First-principles data

Formula; Space group; Case; Method; Remark; Result
AuIrO4; C2/m; -; r2SCAN+rVV10; the magnetic order is undecided; "largest atomic moment 0.26 μB; magnetisation 0.05 T; size of the spin polarisation at Fermi level 16 %; lead of parallel spins over the best other order 2 meV per magnetic atom"
CuAsO3; Pnna, No. 52; -; r2SCAN; -; "shear modulus 7 GPa; Young's modulus 18 GPa"
Ni9N; I4/mmm; -; r2SCAN; -; volume 10.3 Å³/atom
tantalum nitride Ta3N2; P6_3/mmc, No. 194; -; r2SCAN; -; volume 12.4 Å³/atom
cobalt palladium tantalum selenide Co2PdTa4Se12; C2/m, No. 12; -; r2SCAN+rVV10; -; volume 21.4 Å³/atom
TiMo2Be9; R-3m; -; r2SCAN; -; volume 9.8 Å³/atom
aluminum molybdenum nitride AlMo2N5; P6_3/mmc, No. 194; -; r2SCAN; -; volume 11.9 Å³/atom
CuF; Pnma; -; r2SCAN+U; -; computed least direct gap 0.64 eV
gold molybdenum nitride AuMoN; P4mm, No. 99; -; r2SCAN; -; formation energy -0.26 eV/atom
LiZrCo4 intermetallic; F-43m, No. 216; -; r2SCAN; -; "density 7.10 g/cm³; cohesive energy 4.45 eV/atom; states at Fermi level 1.048 per eV per atom"
cobalt palladium sulfide Co2Pd14S7; Fmm2, No. 42; -; PBEsol; -; formation energy -0.28 eV/atom
cobalt vanadium oxide CoVO3; P-1, No. 2; -; r2SCAN+U; -; volume 10.1 Å³/atom
Cu2SiO4; P2/c, No. 13; -; r2SCAN; -; volume 10.3 Å³/atom
Cu4Ti3S6; P21/m; (10-2) surface; r2SCAN; -; surface energy 0.47 J/m2
NiRh4Bi5 intermetallic; P4/mmm, No. 123; -; r2SCAN+rVV10; -; magnetic moment 0.00 μB/atom
nickel gold sulfide Ni3AuS4; R-3m, No. 166; -; r2SCAN; -; "density 6.55 g/cm³; energy above competing phases 21 meV/atom; cohesive energy 4.05 eV/atom; states at Fermi level 0.37 per eV per atom"
Hf2Ti3Co8In3; Pm-3m; (210) surface; r2SCAN; -; surface energy 2.26 J/m2
niobium indium silicide Nb3In6Si; C2/m, No. 12; -; r2SCAN; -; "density 7.27 g/cm³; energy above competing phases 129 meV/atom; cohesive energy 3.97 eV/atom; states at Fermi level 0.56 per eV per atom"
Cu4Mn3FeIn8O20; Pmm2; -; r2SCAN+U; -; "density 6.25 g/cm³; energy above competing phases 19 meV/atom"
La2ZnNiS6; Pmc21; -; r2SCAN+rVV10; -; volume 19.4 Å³/atom
Ti2GeWN6; Pc; -; r2SCAN; -; volume 12.4 Å³/atom
sodium barium bismuth oxide NaBa2BiO; P4/mmm, No. 123; start: HSE06; G0W0@HSE06 with spin-orbit coupling; -; "margin of the class by G0W0 0.21 eV; inversion energy by G0W0 (negative if inverted) 0.21 eV; lasting inversion energy by G0W0 0.21 eV"
Li3WO4(OH); P-1, No. 2; -; r2SCAN; -; "density 5.03 g/cm³; energy above competing phases 9 meV/atom; cohesive energy 5.12 eV/atom"
Ba2Mg3O5; Cmcm; -; r2SCAN; -; volume 14.3 Å³/atom